DFT results

Pt₅PdZn₄ (space group No. 123), (101) surface plane, 11.1 Å thick film
functional: BEEF-vdW
density of states within about 0.2 eV of the Fermi level: 0.481 states/eV per atom